Relaxed structures from a DFT study of a free-standing (110) film of 4 cation layers cut from rutile (P42/mnm) SnO2; 2×1 cell, with 1 × (O replaced by 2 F) on each face per 43 Å² cell

They can include metastable forms, forms that only their symmetry keeps from distorting, and reference structures, such as a clean host or a free molecule. Many lattices were held, and may come from another functional. Learned potentials proposed many of the starting structures, and made any amorphous part.

A film (4 F, 30 O and 16 Sn atoms), relaxed in r2SCAN+rVV10:
50
Lattice="6.4011 0 0 0 6.7145 0 0 0 28.1" pbc="T T F"
F 3.214 6.695 6.996
F 0.015 3.345 7.669
O 3.216 3.351 7.737
O 1.559 1.283 8.947
O 4.873 1.283 8.948
Sn 3.216 6.706 8.905
Sn 1.668 3.349 8.958
Sn 4.764 3.349 8.959
O 1.557 5.416 8.954
O 4.874 5.416 8.954
Sn 0.015 6.708 9.16
O 0.016 3.349 10.236
O 3.216 3.349 10.359
O 3.216 0 11.023
O 0.016 0.002 11.139
Sn 0.016 3.356 12.314
Sn 1.635 -0.001 12.398
Sn 4.798 -0.001 12.397
O 1.608 2.05 12.371
O 4.826 2.05 12.37
Sn 3.217 3.357 12.374
O 1.608 4.664 12.364
O 4.826 4.664 12.363
O 0.016 6.712 13.69
O 3.217 6.713 13.699
O 0.016 3.363 14.401
O 3.217 3.364 14.41
Sn 0.017 0.005 15.726
O 1.626 1.312 15.729
O 4.809 1.312 15.729
Sn 1.598 3.362 15.702
Sn 4.837 3.362 15.702
O 1.626 5.412 15.736
O 4.809 5.412 15.737
Sn 3.217 0.005 15.786
O 3.217 3.36 16.961
O 0.017 3.362 17.077
O 0.017 0.013 17.742
O 3.217 0.013 17.864
Sn 3.217 3.368 18.94
Sn 1.565 0.012 19.142
Sn 4.87 0.012 19.141
O 1.675 4.66 19.145
O 4.759 4.66 19.144
O 1.674 2.079 19.153
O 4.761 2.079 19.153
Sn 0.017 3.37 19.195
O 0.017 0.01 20.363
F 3.217 0.014 20.431
F 0.017 3.385 21.104

A film (4 F, 30 O and 16 Sn atoms), relaxed in r2SCAN+rVV10:
50
Lattice="6.4011 0 0 0 6.7145 0 0 0 28.1" pbc="T T F"
F 3.199 6.679 7.017
F 0.002 3.337 7.69
O 3.202 3.343 7.757
Sn 3.202 6.696 8.926
O 1.545 1.273 8.967
O 4.859 1.273 8.966
Sn 1.653 3.34 8.978
Sn 4.752 3.34 8.978
O 1.544 5.406 8.981
O 4.861 5.407 8.979
Sn 0.002 6.699 9.185
O 0.002 3.338 10.261
O 3.203 3.339 10.373
O 3.203 6.709 11.044
O 0.002 6.713 11.164
Sn 0.002 3.352 12.345
O 1.598 2.045 12.395
O 4.808 2.045 12.395
Sn 3.203 3.353 12.381
O 1.598 4.66 12.382
O 4.808 4.66 12.382
Sn 1.624 6.71 12.421
Sn 4.781 6.71 12.421
O 0.002 6.709 13.712
O 3.203 6.708 13.725
O 0.003 3.367 14.419
O 3.203 3.369 14.426
Sn 0.003 0.011 15.743
O 1.617 1.316 15.749
O 4.789 1.316 15.749
Sn 1.616 3.367 15.718
Sn 4.791 3.367 15.718
Sn 3.203 0.009 15.821
O 1.615 5.418 15.763
O 4.791 5.418 15.763
O 0.003 3.363 16.992
O 3.203 3.367 17.07
O 0.003 0.03 17.757
O 3.203 0.025 17.909
Sn 0.003 3.381 18.979
O 1.573 2.094 19.149
O 4.834 2.094 19.149
O 1.571 4.671 19.131
O 4.836 4.671 19.13
Sn 1.535 0.025 19.17
Sn 4.872 0.025 19.17
Sn 3.204 3.384 19.166
O 0.003 0.023 20.416
F 3.204 0.024 20.438
F 3.206 3.408 21.083

A film (4 F, 30 O and 16 Sn atoms), relaxed in r2SCAN+rVV10:
50
Lattice="6.4011 0 0 0 6.7145 0 0 0 28" pbc="T T F"
F 3.193 6.666 6.988
F 3.197 3.342 7.633
O 6.398 3.342 7.655
O 1.567 1.27 8.925
O 4.827 1.27 8.923
Sn 1.528 3.339 8.901
Sn 4.866 3.339 8.9
O 1.565 5.407 8.948
O 4.829 5.408 8.946
Sn 3.197 6.695 8.905
Sn 6.398 6.699 9.1
O 3.197 3.338 10.163
O 6.397 3.332 10.311
O 3.198 6.713 11
O 6.398 0.002 11.086
O 1.61 2.047 12.322
O 4.786 2.047 12.323
Sn 3.198 3.354 12.251
Sn 6.398 3.353 12.323
O 1.608 4.66 12.306
O 4.788 4.661 12.306
Sn 1.62 6.711 12.355
Sn 4.776 6.711 12.356
O 6.398 6.709 13.64
O 3.198 6.707 13.663
O 3.198 3.37 14.337
O 6.399 3.368 14.36
Sn 1.62 3.366 15.645
Sn 4.776 3.366 15.645
Sn 3.198 0.008 15.749
Sn 6.399 0.009 15.677
O 1.61 1.315 15.678
O 4.786 1.315 15.678
O 1.608 5.416 15.693
O 4.788 5.416 15.693
O 6.399 3.361 16.914
O 3.198 3.364 16.999
O 6.399 0.028 17.689
O 3.198 0.023 17.837
Sn 6.399 3.376 18.9
Sn 1.53 0.021 19.1
Sn 4.867 0.021 19.1
O 1.569 2.09 19.075
O 4.828 2.09 19.074
Sn 3.199 3.38 19.095
O 1.567 4.668 19.055
O 4.831 4.668 19.054
O 6.399 0.019 20.345
F 3.199 0.021 20.366
F 3.201 3.405 21.012
